Formula	Space group	Functional	Calculated band gap [eV]
trigonal C1 Hf2 N4	#164	HSE06	3.5